Computed values

LuNiSi3 in Cmmm / vdW-DF-cx / V/N: 15.6 Å³/atom
perovskite BaZrS3 in Pnma / rev-vdW-DF2 / V/N: 24.8 Å³/atom